We ran GGA-PBEsol on Ba$_{2}$O$_{6}$PSb (space group Fm$\bar{3}$m, no. 225) (remark: doubtful) and found that its reciprocal of the direction-averaged inverse hole effective mass is 0.962 m₀.
We ran GGA-PBE on Pb$_{6}$SeTe$_{5}$ (space group P2/m, no. 10) (+1.5% [100]/[001] shear strain) (remark: doubtful) and found that its reciprocal of the direction-averaged inverse hole effective mass is 0.116 m₀.
We ran PBE+D3(BJ) on ordered Zr$_{0.5}$Ti$_{0.5}$Cl$_{4}$ (space group P2, no. 3) (remark: doubtful) and found that its reciprocal of the direction-averaged inverse hole effective mass is 1.989 m₀.
When Al$_{3}$BGa$_{2}$N$_{6}$ (space group P3m1, no. 156) is calculated with GGA-PBE, the reciprocal of the direction-averaged inverse hole effective mass is 0.687 m₀.
When ordered Cd$_{0.5}$Zn$_{0.5}$F$_{2}$ (space group I4$_{1}$/a, no. 88) is calculated with GGA-PBE (remark: doubtful), the reciprocal of the direction-averaged inverse hole effective mass is 3.175 m₀.
We ran DFT-LDA on Y4AsO4Cl (space group P2/m) (-1% uniaxial strain along [010]) and found that its reciprocal of the direction-averaged inverse hole effective mass is 0.623 m₀, its strain-induced change in total energy is 0.797 meV atom⁻¹ and its uniaxial normal stress (compression negative) is -1.584 GPa.
When ordered Sn$_{0.125}$Si$_{0.875}$C (space group R3m, no. 160) is calculated with GFN1-xTB (tight binding), the reciprocal of the direction-averaged inverse hole effective mass is 1.722 m₀.
When ClO$_{4}$Rb (space group F$\bar{4}$3m, no. 216) (+2.4% biaxial (001) strain at constant perpendicular cell length) is calculated with mBJ (remark: doubtful), the reciprocal of the direction-averaged inverse hole effective mass is 6.512 m₀.